| Formula | Symmetry | Theory | Average distance from Zr to its 5 nearest neighbors [Å] |
|---|---|---|---|
| Ge4 Ta4 Ti1 Zr3 | Amm2 | r2SCAN | 2.789 |
| K1 La1 O6 Zr2 | C2/m | r2SCAN | 2.057 |
| O2 Zr1 | C2/m | HSE06 | 2.071 |